## Er/Ta-substituted TiO$_2$ with the α-PbO$_2$ crystal structure (1 Ti-site Er and 1 Ti-site Ta per 16 f.u.), most stable arrangement identified, cell fully relaxed at 0 GPa
r²SCAN+rVV10 results
remark: this method missed its lab check; the rutile cell can't hold a distortion that may lower it; these methods wrongly put other TiO2 phases below rutile; the α-PbO2-type cell's phonons weren't tested
energy relative to the rutile phase: -49.3 meV per formula unit

## α-SiO$_2$ (cristobalite) (101) functionalized with 4.9 OCH$_3$ groups per nm², etch step (*O)3Si(OCH3) + HF(g) + NH3(g) → (*O)2SiF(OCH3) + *OH + NH3(g) (HF breaking the Si-O back bond, with NH3 as the proton's relay), in-plane cell area of 1.63 nm²
HSE06-D3(BJ)//r²SCAN+rVV10 with a CCSD(T) cluster correction results
remark: r2SCAN+rVV10 missed its lab check on barriers; a better way to the gas may need less
overall barrier (largest rise from any state to a later one, desorption included): 1.44 eV

## amorphous InGaZnO_x (In/Ga/Zn molar ratio 1/1/2), Ga atom (bonded to 4 O; 3.81 Å from the defect) at an O vacancy holding one H (charge -1; as H on metal; the missing O was bonded to 1 In, 1 Ga and 2 Zn; nearest metals In at 1.7 Å, Zn at 2.1 Å, Zn at 2.2 Å, Ga at 2.6 Å and Ga at 3.5 Å)
r2SCAN results
remark: such values missed their lab check; a learned potential made the glass; metals trap two of the electrons, and in HSE06 such forms are almost never as stable as charge +1
quadrupole coupling C_Q of ⁷¹Ga: 8.7 MHz
field-gradient asymmetry η: 0.67

## surface reaction CH$_3$OH_ads → CH$_2$OH_ads + H_ads on Ru(0001) with 5.9 × 10¹⁴ cm⁻² of preadsorbed O, A = 1.02 nm²
harmonic transition-state theory on rev-vdW-DF2 results
remark: this method missed its lab check on clean surfaces' barriers; the barrier may be too high, as the path starts above the reactants' lowest state; any barrier to entering the layer is left out
log10 of the reaction probability per collision from the gas (300 °C, if the layer doesn't block it): -3.7

## wurtzite ZnS with 25% Cd on the cation sublattice, σ = 0, Zn$_{36}$Cd$_{12}$S$_{48}$ SQS (one configuration), lowest path found for P reversal of 48 f.u., no constraint on the path
r²SCAN+rVV10 results
volume per cation site (at the transition state): 42.31 Å³
c/a ratio (at the transition state): 1.637
calculated band gap (at the transition state): 2.4 eV

## a bilayer of BiTeCl (Te-Bi-Cl from the bottom) on BiTeCl (Cl-Bi-Te from the bottom) sliding from AcB CaB to AcB AbC stacking, sites lettered from the bottom, anions in capitals
optB86b-vdW results
remark: not checked against measurements; sensitive to the choice of valence shells
energy of a shear domain wall (Frenkel-Kontorova model): 0.560 eV/nm
energy of a tensile domain wall (Frenkel-Kontorova model): 0.918 eV/nm
width of a tensile domain wall (Frenkel-Kontorova model): 4.21 nm

## antipolar orthorhombic (Pbca) Hf0.5Zr0.5O2 with Zn on 3.12% of the cation sites and compensating vacancies on 1.56% of the O sites, clamped to the polar phase's (001) plane at 0% biaxial strain, in its own lowest orientation, one quasi-random Zr16Hf15ZnO63 cell
HSE06 on r²SCAN+rVV10 geometries results
remark: not checked against measurements
calculated band gap (counting any defect levels): 5.3 eV

## In-Zn-O in the amorphous phase (In:Zn at. ratio 1:3), Zn atom (bonded to 5 O; to 4 O without the defect; 3.59 Å from the defect) at interstitial H (charge -1; as H on metal; nearest metals Zn at 1.6 Å, Zn at 1.7 Å, Zn at 2.8 Å, Zn at 3.1 Å and Zn at 3.2 Å)
HSE06 on r²SCAN geometries results
remark: such values missed their lab check; a learned potential made the glass; usually not the lowest form at this charge; includes a lasting rearrangement of the glass
quadrupole coupling C_Q of ⁶⁷Zn: -26.2 MHz

## elementary step AlH(N(CH$_3$)$_2$)* → AlH* + N(CH$_3$)$_2$* over the Al/Ru-terminated RuAl(110) slab
optB88-vdW//rev-vdW-DF2 results
remark: this method puts whole depositions too far uphill
reaction energy (each species adsorbed separately): 0.76 eV

## the reactant complex of the gas-phase oxidative addition PtCl2(CO)2 + HF → PtHCl2F(CO)2, singlet
PBE0-D3(BJ)//ωB97X-D3(BJ) results
remark: not checked against measurements
enthalpy at 298 K relative to the separated reactants: -25.2 kJ/mol

## Si0.5Ge0.5(100)-(2×1), with one Cl on each dimer atom, Al atom (in C4H10AlO; bonded to O and C, and to Cl of the surface) of reacted AlMe2(OiPr) (split into C4H10AlClO (with Cl from the slab, with no bond to the surface) and CH3 (on Ge)), coverage 0.82 per nm²
HSE06 ΔSCF on r²SCAN+rVV10 geometries results
remark: its lab check passed, but had no case like this; one random arrangement of the alloy; its calibration, in a metal, may not carry over; other products may be lower
core-level Al 2p3/2 binding energy (from the vacuum level of the adsorbate-free surface, calibrated to one measured line): 79.67 eV

## amorphous Ga-Zn oxide (Ga:Zn = 1:2), O atom (bonded to 1 Ga and 3 Zn; 2.84 Å from the defect) at an O vacancy with one H 2.4 Å away (charge -1; as H on metal; the missing O was bonded to 1 Ga and 3 Zn; the metals nearest to the vacant site are Zn at 1.6 Å, Ga at 1.8 Å, Zn at 2.0 Å, Zn at 2.5 Å and Zn at 3.5 Å)
r2SCAN results
remark: such values missed their lab check; a learned potential made the glass; metals trap two of the electrons, and in HSE06 such forms are almost never as stable as charge +1
quadrupole coupling C_Q of ¹⁷O: 3.41 MHz
field-gradient asymmetry η: 0.20

## In-Ga-O in the amorphous phase (In:Ga at. ratio 2:1), O atom (bonded to 1 In and 3 Ga; to 3 Ga without the defect; 2.79 Å from the defect) at an O vacancy holding one H (charge -1; as H on metal; the missing O was bonded to 2 In and 2 Ga; nearest metals In at 1.9 Å, Ga at 1.9 Å, Ga at 2.1 Å, In at 2.6 Å and Ga at 3.5 Å)
r2SCAN results
remark: such values missed their lab check; a learned potential made the glass; metals trap two of the electrons, and in HSE06 such forms are almost never as stable as charge +1
quadrupole coupling C_Q of ¹⁷O: 2.63 MHz
field-gradient asymmetry η: 0.85

## amorphous InGaZnO_x (In/Ga/Zn molar ratio 3/2/1), In atom (with a share of the trapped electrons; neighbours O at 2.10, 2.16 and 2.29 Å; nearest metal In at 2.99 Å; 2.49 Å from the defect) at interstitial H (charge -1; as a hydroxyl; nearest metals In at 2.5 Å, In at 2.6 Å, Ga at 2.6 Å, In at 2.6 Å and In at 2.8 Å)
r²SCAN ΔSCF results
remark: not checked against measurements; a learned potential made the glass; it may ionize in a larger cell; metals trap two of the electrons, and in HSE06 such forms are almost never as stable as charge +1; without the cell's charged background, about 0.2 eV higher per unit of positive charge
core-level In 3d binding-energy shift (relative to its element's mean in the defect-free film): -0.36 eV

## I loss from adsorbed ScI$_3$ to give ScI$_2$* and I* on the Al/Sc termination of Al$_3$Sc(111) after preadsorption of 5.2 C$_2$H$_5$/nm², A = 1.16 nm²
harmonic transition-state theory on optB88-vdW//rev-vdW-DF2 results
remark: the same calculation in rev-vdW-DF2 missed its lab check on clean surfaces' barriers; the layer rearranges into a higher form than its reference, and a lower one may exist; getting through the layer probably has a higher barrier; only an estimate, as no saddle converged; may be too fast, as any rise to the separated fragments isn't counted
log10 of the forward rate constant in s⁻¹ (200 °C): -1.0
log10 of the forward rate constant in s⁻¹ (300 °C): 1.3
log10 of the forward rate constant in s⁻¹ (400 °C): 2.9
log10 of the reaction probability per collision from the gas (300 °C, if the layer doesn't block it): -3.1

## c-In$_2$O$_3$, N replacing O neighboring Ti replacing In, charge +2, C1 symmetry, atom: the defect's N, with 1 O, 1 Ti and 2 In as neighbours
r2SCAN results
single-atom (Einstein) wavenumber (stiffest axis, with all other atoms held): 646 cm-1
single-atom (Einstein) wavenumber (middle axis, with all other atoms held): 525 cm-1
single-atom (Einstein) wavenumber (softest axis, with all other atoms held): 364 cm-1

## IrF$_6$(ads) → IrF$_5$(ads) + F(ads) on Si-terminated IrSi(011), axes b < a < c, at an I precoverage of 7.6 nm⁻², A = 1.57 nm²
optB88-vdW//rev-vdW-DF2 results
remark: the same calculation in rev-vdW-DF2 missed its lab check on clean surfaces' barriers; the layer rearranges into a higher form than its reference, and a lower one may exist; any barrier to entering the layer is left out
energy of the transition state relative to the gas-phase reactant: -2.25 eV

## ZnO (wurtzite), Sc content 12.5% of cation sites, compensating cation vacancies 6.25% of cation sites, zero stress, single Zn$_{39}$Sc$_6$O$_{48}$ SQS, homogeneous polarization switching via the nonpolar h-BN-like phase
r2SCAN results
remark: not checked against measurements
switching barrier: 52.0 meV per formula unit
energy of the reversed state relative to the start, with the dopants left in place: 16.6 meV per formula unit

## surface-hydroxylated m-HfO$_2$($\bar{1}$11) (2.3 OH_t and 2.3 OH_br per nm²), O atom (bonded to C and Ti; one of 2 alike) of intact adsorbed Ti(OiPr)4, coverage = 0.57/nm2
r²SCAN+rVV10 results
bond length O-C: 1.41 Å
bond length O-Ti: 1.82 Å
height above the adsorbate-free surface's top heavy atom: 2.5 Å

## GaN in F-43m, in tension along [111], other stresses relaxed
RPBE results
true tensile stress (at 13.8% tensile strain): 25.8 GPa
true tensile stress (at 15% tensile strain): 24.0 GPa

## gaseous Cr(CO)4(N2), name: tetracarbonyl(dinitrogen)chromium
binary-encounter-Bethe (BEB) theory on G0W0 levels//ωB97X-D3(BJ) results
remark: not checked against measurements
peak total electron-impact ionization cross section: 19.5 Å²
electron energy at the peak of the ionization cross section: 94 eV

## ScAl in Pm$\bar{3}$m, K replacing Al
optB86b-vdW on r²SCAN geometries results
remark: not checked against measurements
solution energy (against bulk K and bulk Al): 4.18 eV

## single niobium atom substituted into the molybdenum lattice 3.0 Å beneath the (100) face
RPBE on rescaled rev-vdW-DF2 geometries results
remark: the same calculation in rev-vdW-DF2 missed its lab check on pure metals
substitution energy (Nb taken from solid Nb, Mo returned to solid Mo): -0.37 eV
segregation energy (from the like site 4.6 Å deep, negative if this site is favored): -0.16 eV

## WC in P-6m2, WC-type structure, in shear on (11-22) along [11-2-3], other stresses relaxed
r2SCAN results
lowest phonon frequency (over a small supercell's wavevectors without the translations, negative if imaginary, at 24.5% shear strain): 3.32 THz

## amorphous Al2O3 on amorphous InGaZnO4, Ga atom (bonded to 4 O at 1.77 to 1.94 Å; 2.7 Å from the defect's centre; 0.5 Å into the amorphous InGaZnO4 from the interface) at an O vacancy (charge +2; 0.2 Å into the amorphous InGaZnO4 from the interface) in a stack
HSE06 ΔSCF results
remark: atoms' shifts narrowly missed their lab check; one small model of the interface; includes a wider rearrangement of the stack; not converged with the cell's size
core-level Ga 2p binding-energy shift (relative to the same atom without the defect): 0.94 eV

## amorphous HfOF2, ligand transfer F* + Sn(acac)2 → acac* + SnF(acac), which hands acac to a top Hf atom (originally bonded to 6 F), 1.39 nm² cell
transition-state theory on rev-vdW-DF2//r²SCAN+rVV10 results
remark: r2SCAN+rVV10 missed its lab check on barriers; a lower path may exist; one site of one small amorphous model; the products lie above the transition state
log10 of the rate constant of crossing the barrier in s⁻¹ (from the adsorbed state, 150 °C): 10.5
log10 of the rate constant of crossing the barrier in s⁻¹ (from the adsorbed state, 250 °C): 10.9
log10 of the rate constant of crossing the barrier in s⁻¹ (from the adsorbed state, 350 °C): 11.2

## reaction ZrCpCl* → Zr(Cp)* + Cl* on Al-terminated D023-ZrAl3(110)
harmonic transition-state theory on RPBE//rev-vdW-DF2 results
log10 of the forward rate constant in s⁻¹ (200 °C): 8.2
log10 of the forward rate constant in s⁻¹ (300 °C): 9.0
log10 of the forward rate constant in s⁻¹ (400 °C): 9.6
log10 of the backward rate constant in s⁻¹ (300 °C, per site at unit coverages): 6.7

## Ta$_2$AlC in P6$_3$/mmc, Mn replacing Ta
PBEsol on r²SCAN geometries results
remark: not checked against measurements
solution energy (against bulk Mn and bulk Ta): 1.53 eV

## bare MgO(100), reaction Mg* + 2 HCl(g) + PEt3(g) → Mg vacancy holding 2 H + MgCl2(PEt3)(g) at a top Mg atom (originally bonded to 5 O), 1.41 nm² cell
ωB97M-V//r²SCAN+rVV10 results
remark: not checked against measurements
overall reaction energy per atom removed: -0.13 eV

## zinc-blende GaAs in F-43m, N on As's site next to S on As's site, charge +1, atom: N with 4 Ga at 2.03 to 2.10 Å, part of the defect
HSE06 ΔSCF on r²SCAN geometries results
remark: such values missed their lab check; one k-point can split like atoms by about 0.3 eV
core-level N 1s binding-energy shift (relative to N on As's site at charge 0): 0.30 eV

## bare Cu(100) surface, C atom (in CO; bonded to O, and to 4 Cu of the surface) of reacted Mo(CO)6 (split into C5MoO5 (on Cu) and CO (on Cu)), coverage = 0.99/nm2
r²SCAN ΔSCF on r²SCAN+rVV10 geometries results
remark: its lab check passed, but had no case like this; other products may be lower
core-level C 1s binding energy (from the Fermi level, calibrated to one measured line): 285.39 eV

## outward oxygen transport at the (111)-oriented palladium surface, 3 O adatoms per cell (5.0 nm⁻²), the most weakly bound one resurfacing from its preferred site at most 2.15 Å deep to its preferred surface site while the rest remain adsorbed
rev-vdW-DF2 results
remark: not checked against measurements
overall barrier (without zero-point energy): 0.15 eV
zero-point correction to the barrier: -0.02 eV
rate prefactor (300 °C): 7.4e+12 s⁻¹